With DFT-HSE06, we obtain for Sb on Si's site with added H near the interface of nitrided SiO2 on the polar faces of 4H-SiC (3.1 Å into the 4H-SiC from interface 1, the Si face, (0001), of 4H-SiC against nitrided SiO2) (remark: one site in one model; its depth differs with its charge; not checked against measurements) an energy gain on capture of a free H atom (positive if bound) without change of the charge state +1 of 1.71 eV, an energy gain on capture of a free H atom (positive if bound) without change of the charge state 0 of 3.65 eV, a binding energy of H relative to the gas-phase atom (Fermi energy at the valence-band maximum of 4H-SiC, positive if favourable) of 2.88 eV, a H binding energy E$_b$ (free-atom reference, positive if bound, E$_F$ at 4H-SiC midgap) of 2.25 eV and an energy released on binding a free H atom with the Fermi level at the bottom of the 4H-SiC conduction band of 3.58 eV.
With DFT-HSE06, we obtain for Ti on In's site with added H near the interface of amorphous HfO2 on amorphous In2O3 (3.0 Å into the amorphous In2O3 from interface 1) (remark: one site in one model; its depth differs with its charge; not checked against measurements) an E$_b$(H) at E$_F$ = E$_V$ of a-In$_2$O$_3$ (vs. free H atom, E$_b$ > 0 means bound) of 5.45 eV and an energy gain on capture of a free H atom (positive if bound), Fermi level at the centre of the a-In$_2$O$_3$ gap of 4.43 eV.
With HISS, we obtain for O on N's site with added H near the interface of Si3N4 on the polar faces of GaN (6.0 Å into the GaN from interface 2, the N face, (000-1), of GaN against Si3N4) (remark: one site in one model; not checked against measurements) an energy gain on capture of a free H atom (positive if bound) without change of the charge state +1 of -0.67 eV, a H binding energy E$_b$ (free-atom reference, E$_F$ at the GaN VBM, positive = bound) of 3.84 eV, an energy released on binding a free H atom with the Fermi level in the middle of the GaN band gap of 1.81 eV and a binding energy with respect to free atomic hydrogen for a Fermi level at the GaN conduction-band edge (positive means favourable) of 1.71 eV.
With HISS, we obtain for P on Ge's site with added H near the interface of pseudomorphic Si0.5Ge0.5 on Si(001) (3.5 Å into the Si0.5Ge0.5 from interface 1) (remark: one site in one model; the passivant doesn't stay bonded at the defect; not checked against measurements) a H binding energy E$_b$ (free-atom reference, E$_F$ at the Si$_{0.5}$Ge$_{0.5}$ VBM, positive = bound) of 0.66 eV, an energy released on binding a free H atom with the Fermi level in the middle of the Si$_{0.5}$Ge$_{0.5}$ band gap of 1.15 eV and a binding energy with respect to free atomic hydrogen for a Fermi level at the Si$_{0.5}$Ge$_{0.5}$ conduction-band edge (positive means favourable) of 1.64 eV.
With DFT-HSE06, we obtain for an As dangling bond (backed by two Ga and one Al) with added H near the interface of Al2O3 on As-terminated GaAs(001) (1.0 Å into the GaAs from interface 2, the lower As-terminated (001) face of GaAs against Al2O3) (remark: one site in one model; a lower structure may be missing; not checked against measurements) a H binding energy E$_b$ (free-atom reference, E$_F$ at the GaAs VBM, positive = bound) of 1.57 eV, an energy released on binding a free H atom with the Fermi level in the middle of the GaAs band gap of 1.82 eV and a binding energy with respect to free atomic hydrogen for a Fermi level at the GaAs conduction-band edge (positive means favourable) of 2.12 eV.
Calculations on Si on Ga's site with added H near the interface of pseudomorphic Al0.25Ga0.75N on GaN(0001) (3.6 Å into the GaN from interface 1, the Ga face, (0001), of GaN against Al0.25Ga0.75N) with HISS (remark: one site in one model; not checked against measurements) yield a binding energy with respect to free atomic hydrogen for a Fermi level at the GaN conduction-band edge (positive means favourable) of 1.47 eV.
With DFT-HSE06, we obtain for H-containing N_Si complex near the SiO$_2$/Si(001) interface (model no. 3) (7.3 Å into the Si from interface 1) (remark: one site in one model; the passivant doesn't stay bonded at the defect; not checked against measurements) an energy gain on capture of a free H atom (positive if bound) without change of the charge state 0 of 2.93 eV, an E$_{bind}$ (isolated H atom reference, E$_F$ = E$_{VBM}$(Si), > 0 if bound) of 2.60 eV, a binding energy relative to an isolated H atom with the Fermi level at Si midgap (positive = bound) of 2.93 eV and a H binding energy with respect to the isolated atom, Fermi energy at the conduction-band edge of Si (positive if binding is favourable) of 2.67 eV.
Calculations on Fe_Ga + H near the interface of amorphous HfO$_2$ on amorphous InGaZnO$_4$ (2.9 Å into the amorphous InGaZnO4 from interface 1) with DFT-r2SCAN (remark: one site in one model; not checked against measurements) yield an energy gain on capture of a free H atom (positive if bound) without change of the charge state +1 of 3.73 eV, an energy gain on capture of a free H atom (positive if bound) without change of the charge state 0 of 2.67 eV, an E$_b$(H) at E$_F$ = E$_V$ of a-InGaZnO$_4$ (vs. free H atom, E$_b$ > 0 means bound) of 4.29 eV, an energy gain on capture of a free H atom (positive if bound), Fermi level at the centre of the a-InGaZnO$_4$ gap of 3.73 eV and a detachment energy of hydrogen as a free atom when the Fermi level lies at the conduction band edge of amorphous InGaZnO$_4$ of 3.27 eV.
With DFT-HSE06, we obtain for C_O + H near the interface of amorphous Al$_2$O$_3$ on amorphous InGaZn$_4$O$_7$ (0.3 Å into the amorphous Al2O3 from interface 1) (remark: one site in one model; includes a wider rearrangement of the stack; not checked against measurements) an energy gain on capture of a free H atom (positive if bound) without change of the charge state +4 of 1.80 eV, an energy gain on capture of a free H atom (positive if bound) without change of the charge state +3 of 2.99 eV, an energy gain on capture of a free H atom (positive if bound) without change of the charge state +2 of 1.66 eV and a detachment energy of hydrogen as a free atom when the Fermi level lies at the conduction band edge of amorphous InGaZn$_4$O$_7$ of 2.93 eV.
Calculations on an O vacancy complexed with added hydrogen near the interface of a GeO$_2$ film with its Ge(001) substrate (0.4 Å into the amorphous GeO2 from interface 1) with HISS (remark: one site in one model; not checked against measurements) yield an energy gain on capture of a free H atom (positive if bound) without change of the charge state +1 of 3.20 eV, an E$_{bind}$ (isolated H atom reference, E$_F$ = E$_{VBM}$(Ge), > 0 if bound) of 2.99 eV and a binding energy relative to an isolated H atom with the Fermi level at Ge midgap (positive = bound) of 2.53 eV.
With DFT-HSE06, we obtain for a Si vacancy with added H near the interface of pseudomorphic Si0.75Ge0.25 on Si(001) (3.4 Å into the Si0.75Ge0.25 from interface 1) (remark: one site in one model; not checked against measurements) an energy gain on capture of a free H atom (positive if bound) without change of the charge state +1 of 3.08 eV, an energy gain on capture of a free H atom (positive if bound) without change of the charge state -2 of 2.09 eV, an energy released on binding a free H atom with the Fermi level in the middle of the Si$_{0.75}$Ge$_{0.25}$ band gap of 2.87 eV and a binding energy with respect to free atomic hydrogen for a Fermi level at the Si$_{0.75}$Ge$_{0.25}$ conduction-band edge (positive means favourable) of 2.41 eV.
Calculations on O-deficient site (V_O) with added H close to the a-La$_2$O$_3$/a-SiO$_2$ interface (6.1 Å into the amorphous La2O3 from interface 1) with DFT-r2SCAN (remark: one site in one model; includes a wider rearrangement of the stack; not checked against measurements) yield an energy gain on capture of a free H atom (positive if bound) without change of the charge state +1 of 3.44 eV and a detachment energy of hydrogen as a free atom when the Fermi level lies at the conduction band edge of amorphous La$_2$O$_3$ of 2.39 eV.
Calculations on an N vacancy with added H near the interface of Si3N4 on Si(001) (3.7 Å into the amorphous Si3N4 from interface 1) with HISS (remark: one site in one model; not checked against measurements) yield an energy gain on capture of a free H atom (positive if bound) without change of the charge state 0 of 3.26 eV, an energy gain on capture of a free H atom (positive if bound) without change of the charge state -1 of 1.41 eV, a binding energy relative to an isolated H atom with the Fermi level at Si midgap (positive = bound) of 3.17 eV and a H binding energy with respect to the isolated atom, Fermi energy at the conduction-band edge of Si (positive if binding is favourable) of 2.84 eV.
Calculations on W on Ga's site with added H near the interface of amorphous Al2O3 on β-Ga2O3(-201) (7.0 Å into the β-Ga2O3 from interface 1) with DFT-HSE06 (remark: one site in one model; not checked against measurements) yield an energy gain on capture of a free H atom (positive if bound) without change of the charge state 0 of 1.12 eV.
With HISS, we obtain for a Si dangling bond (backed by two Si and one O) with added H near the interface of Al-doped HfO2/SiO2 on Si(001) (0.6 Å into the Si from interface 1, the upper (001) face of Si against SiO2) (remark: one site in one model; a lower structure may be missing; the same calculation in HSE06 missed its lab check) an energy gain on capture of a free H atom (positive if bound) without change of the charge state 0 of 3.71 eV, an E$_{bind}$ (isolated H atom reference, E$_F$ = E$_{VBM}$(Si), > 0 if bound) of 3.29 eV, a binding energy relative to an isolated H atom with the Fermi level at Si midgap (positive = bound) of 3.71 eV and a H binding energy with respect to the isolated atom, Fermi energy at the conduction-band edge of Si (positive if binding is favourable) of 3.71 eV.